formula, symmetry, method, result
cubic NaCl(110)/perovskite LaRhO3(100), -, r2SCAN+rVV10, work of separation 1.01 J/m²; shortest distance across 2.11 Å; interface dipole -1.71 eV
rutile RuO2(110)/tetragonal ZnF2(110), -, r2SCAN+rVV10, shortest distance across 1.98 Å; interface dipole -1.22 eV
Li2SrHfO4(001) surface, I-42m, DFT (r2SCAN), ionization potential 5.21 eV
hexagonal ZnO(10-10)/trigonal Se(10-10) heterojunction, -, r2SCAN+rVV10 with HSE06 band edges, valence offset (film less substrate) -0.865 eV; conduction offset (film less substrate) 0.0819 eV
Pnma LaYO3(110) on 6H SiC(0001)B, -, r2SCAN+rVV10, work of separation 2.48 J/m²; shortest distance across 1.61 Å; interface dipole -3.05 eV
monolayer ZrS2 on Pd(111), -, r2SCAN+rVV10, unrelaxed work of separation 1.55 J/m²; spacing 2.00 Å; work function of the contact 5.30 eV; change of vacuum level on adding the sheet 0.163 eV
tetragonal Bi2O2Se(103)/cubic AlP(110) heterojunction, -, r2SCAN+rVV10 with HSE06 band edges, valence offset (film less substrate) 0.120 eV; conduction offset (film less substrate) -1.20 eV
Ta2Be3Ge, P63/mmc, DFT (r2SCAN), shear modulus 151 GPa; Young's modulus 358 GPa